1. MgBeSi2P4 (I-4), In substituting for Si (site 1 of 2), 1 in 10: PBEsol (remark: doubtful: the moment doesn't fit the electron count, so bands are partly filled on this k-mesh) total magnetization of the cell 0.813 μB, largest on-site spin moment 0.046 μB
2. BaFeTeO6 (P312), neutral Te(i) defect, 27-atom simulation cell: r2SCAN+rVV10 (remark: doubtful: the run may have ended in a false, metastable or unconverged electronic or spin state) total magnetization of the cell 16 μB
3. potassium chromite (C2/m), Sn(Cr) defect, site fraction 1/8: LDA+U (remark: doubtful: the run may have ended in a false, metastable or unconverged electronic or spin state) total magnetization of the cell 2 μB
4. orthorhombic copper metagermanate, Ru(Ge) defect, Ru doping level: 25%: rVV10 (remark: not the ground state; doubtful: the moment doesn't fit the electron count, so bands are partly filled on this k-mesh) total magnetization of the cell 1.532 μB, largest on-site spin moment 0.318 μB